First-principles data

We ran HSE06, as a correction to r2SCAN+rVV10 on BiCa3N(10-10) (#194) (remark: about 1.6 eV less on a face of like energy) and found that its ionisation energy by HSE06 is 3.66 eV and its electron affinity by HSE06 is 2.41 eV.